First-principles data

## SnGe2C3Si2 in P1
OFR2 results
energy of mixing from SnGe5Si2 and SnC5Si2 in the I-4 structure: 54.69 meV/atom